{"formula": "reaction of MoF₅(g) with 5/3 (CH₃)₃CNH₂(g) to form Mo(s), 5/3 CH₃C(CH₂)CH₃(g), 5/6 N₂(g) and 5 HF(g)", "xc": "rev-vdW-DF2", "remark": "this method missed its lab check, putting depositions too far uphill", "electronic energy of reaction [eV]": 3.18, "reaction Gibbs energy at 200 °C with all gaseous species at partial pressures of 1 bar [eV]": -0.33, "reaction Gibbs energy at 300 °C with all gaseous species at partial pressures of 1 bar [eV]": -0.99, "reaction Gibbs energy at 400 °C with all gaseous species at partial pressures of 1 bar [eV]": -1.65}
{"formula": "reaction 1/2 [RhCl(CO)2]2(g) + 1/4 N2H4(g) → Rh(s) + 2 CO(g) + 1/4 N2(g) + HCl(g)", "xc": "rev-vdW-DF2", "remark": "this method missed its lab check, putting depositions too far uphill", "electronic energy of reaction [eV]": 1.54, "reaction Gibbs energy at 200 °C with all gaseous species at partial pressures of 1 bar [eV]": -0.34, "reaction Gibbs energy at 300 °C with all gaseous species at partial pressures of 1 bar [eV]": -0.69, "reaction Gibbs energy at 400 °C with all gaseous species at partial pressures of 1 bar [eV]": -1.03}
{"formula": "reaction of RuO₄ gas with 8 N₂H₄ gas to form solid ruthenium, 12 H₂(g), 8 N₂(g) and 4 H₂O(g)", "xc": "RPBE//rev-vdW-DF2", "remark": "this method missed its lab check, putting depositions too far uphill", "electronic energy of reaction [eV]": -9.21, "reaction Gibbs energy at 200 °C with all gaseous species at partial pressures of 1 bar [eV]": -21.59, "reaction Gibbs energy at 300 °C with all gaseous species at partial pressures of 1 bar [eV]": -23.52, "reaction Gibbs energy at 400 °C with all gaseous species at partial pressures of 1 bar [eV]": -25.49}
{"formula": "the reaction Ir(EtCp)(cod)(g) + 9/4 CH3OH(g) → Ir(s) + 15/2 C2H4(g) + 9/4 CO(g)", "case": "cod: 1,5-cyclooctadiene", "xc": "RPBE//rev-vdW-DF2", "remark": "this method missed its lab check, putting depositions too far uphill", "electronic energy of reaction [eV]": 3.73, "reaction Gibbs energy at 200 °C with all gaseous species at partial pressures of 1 bar [eV]": -2.28, "reaction Gibbs energy at 300 °C with all gaseous species at partial pressures of 1 bar [eV]": -3.39, "reaction Gibbs energy at 400 °C with all gaseous species at partial pressures of 1 bar [eV]": -4.49}
{"formula": "reaction Co(CO)3(NO)(g) + Si2H6(g) → CoSi2(s) + 3 CO(g) + 1/2 H2(g) + NH3(g) + H2O(g)", "xc": "rev-vdW-DF2", "remark": "this method missed its lab check, putting depositions too far uphill", "electronic energy of reaction [eV]": -2.25, "reaction Gibbs energy at 200 °C with all gaseous species at partial pressures of 1 bar [eV]": -4.10, "reaction Gibbs energy at 300 °C with all gaseous species at partial pressures of 1 bar [eV]": -4.52, "reaction Gibbs energy at 400 °C with all gaseous species at partial pressures of 1 bar [eV]": -4.94}
{"formula": "reaction Ni(dmap)2(g) + 2 SiH4(g) → NiSi2(s) + 2 CH3N(CH3)CH2C(CH3)O(g) + 5 H2(g)", "case": "dmap: 1-dimethylamino-2-propoxide", "xc": "optB88-vdW//rev-vdW-DF2", "remark": "this method missed its lab check, putting depositions too far uphill", "electronic energy of reaction [eV]": 0.01, "reaction Gibbs energy at 200 °C with all gaseous species at partial pressures of 1 bar [eV]": -3.26, "reaction Gibbs energy at 300 °C with all gaseous species at partial pressures of 1 bar [eV]": -3.85, "reaction Gibbs energy at 400 °C with all gaseous species at partial pressures of 1 bar [eV]": -4.45}
{"formula": "reaction Co(Me-amd)2(g) → Co(s) + 2 CH3NC(CH3)NCH2(g) + H2(g)", "case": "Me-amd: N,N'-dimethylacetamidinate", "xc": "optB88-vdW//rev-vdW-DF2", "remark": "this method missed its lab check, putting depositions too far uphill", "electronic energy of reaction [eV]": 1.69, "reaction Gibbs energy at 200 °C with all gaseous species at partial pressures of 1 bar [eV]": 0.12, "reaction Gibbs energy at 300 °C with all gaseous species at partial pressures of 1 bar [eV]": -0.14, "reaction Gibbs energy at 400 °C with all gaseous species at partial pressures of 1 bar [eV]": -0.40}
{"formula": "net deposition reaction TiF₄ (g) + 8 SiH₃Cl (g) -> TiSi₂ (s) + 4 SiCl₂ (g) + 2 SiF₂ (g) + 12 H₂ (g)", "xc": "optB88-vdW//rev-vdW-DF2", "remark": "this method missed its lab check, putting depositions too far uphill", "electronic energy of reaction [eV]": 7.19, "reaction Gibbs energy at 200 °C with all gaseous species at partial pressures of 1 bar [eV]": 1.34, "reaction Gibbs energy at 300 °C with all gaseous species at partial pressures of 1 bar [eV]": 0.26, "reaction Gibbs energy at 400 °C with all gaseous species at partial pressures of 1 bar [eV]": -0.84}
{"formula": "the reaction Mo(CO)6(g) + Si2Cl6(g) + 3 H2(g) → MoSi2(s) + 6 CO(g) + 6 HCl(g)", "xc": "optB88-vdW//rev-vdW-DF2", "remark": "this method missed its lab check, putting depositions too far uphill", "electronic energy of reaction [eV]": 8.60, "reaction Gibbs energy at 200 °C with all gaseous species at partial pressures of 1 bar [eV]": 3.44, "reaction Gibbs energy at 300 °C with all gaseous species at partial pressures of 1 bar [eV]": 2.43, "reaction Gibbs energy at 400 °C with all gaseous species at partial pressures of 1 bar [eV]": 1.45}